Calculated properties

Crystal, Case, Method, Remark, Result
"aqueous conversion of [Mn(C2H3O2)(H2O)4]⁺ (distorted octahedral, sextet, ligand bound by 2 carboxyl O) to [Mn(C2H3O2)(H2O)5]⁺ (octahedral, sextet, ligand bound by 1 carboxyl O)", "balanced by liquid water; ligand, in any protonation state: acetate", LC-ωPBE-D3(BJ)/SMD//B3LYP-D4 with no outer waters, not checked against measurements, standard Gibbs energy change at 25 °C 6.9 kJ mol⁻¹
bare ruthenium(0001), "tetrakis(dimethylamido)molybdenum adsorbed, slab cell with a surface area of 1.01 nm²", r2SCAN+rVV10, crowded by its periodic images, ΔE_ads for the molecularly adsorbed state (negative = stable) -4.40 eV
amorphous InGaZnO4 of low density (5.53 g/cm³), nearest metal to an H on metal at an O vacancy holding two H (charge +2), HSE06 ΔSCF on r2SCAN geometries, "not checked against measurements; a learned potential made the glass; without the cell's charged background, about 0.2 eV higher per unit of positive charge; some sites include a lasting rearrangement of the glass", Ga 2p XPS binding-energy shift from the element's average in the defect-free film (mean over 4 Ga-occupied sites) 0.26 eV; lowest Ga 2p chemical shift from the mean gallium binding energy in the defect-free film (4 sites where the atom is gallium) -0.01 eV; Ga 2p core-level binding energy shift relative to the Ga average in the defect-free film (maximum over 4 sites where the atom is Ga) 0.60 eV
amorphous Al2O3 with 7.2×10¹⁴ OH/cm², "reaction O-H* + HfCl4 → O-HfCl3* + HCl at a full inhibitor layer of (dimethylamino)trimethylsilane (bound by SiMe3(NMe2) + H* → SiC3H9* + C2H7N; 2.7 per nm²), less one molecule per cell,, slab cell with a surface area of 1.11 nm²", r2SCAN+rVV10, one patch of a glass that a learned potential made; the slab has a lower form, reacting H–Cl bond distance at the saddle point 1.37 angstrom; shorter reacting Hf-O distance at the transition state 2.02 angstrom; longer reacting Hf–O bond distance at the saddle point 2.31 angstrom; reacting O–H bond distance at the saddle point 1.52 angstrom; reacting Hf–Cl bond distance at the saddle point 2.93 angstrom
gas-phase ion-pair formation e⁻ + LaEtCl2 → LaEtCl⁺ + Cl⁻ + e⁻, -, B2GP-PLYP-D3(BJ)//ωB97X-D3(BJ), not checked against measurements, 0 K thermochemical threshold energy 7.15 eV
Si2N• center near the Si3N4/Si(001) interface, "3.3 Å into the amorphous Si3N4 from interface 1, total charge 0, reaction: N• + H2 → N-H + H", DFT (r2SCAN), "one path at one site in one model; an end point may not be fully relaxed; more than one step, with one saddle converged; the path dips below its start; the start differs between HSE06 and r2SCAN; only H's modes are counted; not checked against measurements", "vibrational zero-point term in the forward activation barrier for ¹H -0.134 eV; zero-point energy correction to the forward activation energy, with deuterium -0.095 eV; zero-point contribution to the barrier of the back reaction with hydrogen -0.101 eV; ZPE correction to the reverse activation energy (D) -0.072 eV; change in reaction energy due to zero-point energy, for hydrogen -0.033 eV; zero-point energy correction to the reaction energy, with deuterium -0.023 eV"
amorphous In-Zn-O with In:Zn = 1:1, "Zn atom (bonded to 4 O; 2.91 Å from the defect) at interstitial H (charge -1; as a hydroxyl; nearest metals In at 2.6 Å, In at 2.7 Å, In at 2.7 Å, Zn at 2.9 Å and Zn at 3.1 Å)", LAK on r2SCAN geometries, "such values missed their lab check; a learned potential made the glass; metals trap two of the electrons, and in HSE06 such forms are almost never as stable as charge +1; includes a lasting rearrangement of the glass", C_Q(⁶⁷Zn) 12.8 MHz
gaseous GaCl2(NEtMe), name: dichloro(ethylmethylamido)gallium, binary-encounter-Bethe (BEB) theory on Hartree-Fock orbitals with an ωB97M-V threshold, not checked against measurements, total EI cross section (10 eV) 0.198 Å²; total EI cross section (12 eV) 0.506 Å²; total EI cross section (15 eV) 2.03 Å²; total EI cross section (20 eV) 6.16 Å²; total EI cross section (30 eV) 12.1 Å²; total EI cross section (50 eV) 17.3 Å²